DFT results

## Hf(HBr)(NH)Br adsorbed on HfN(100) exposing both Hf and N atoms
rev-vdW-DF2 results
remark: the program warned about an electronic state
shortest bond from adsorbate Hf to surface N: 2.09 Å
shortest bond from adsorbate Hf to surface Hf: 3.05 Å
shortest bond from adsorbate Br to surface Hf: 2.85 Å
shortest bond from adsorbate N to surface Hf: 2.13 Å
longest Hf-Br bond length within the adsorbate: 2.95 Å
Br-H bond length within the adsorbate: 1.44 Å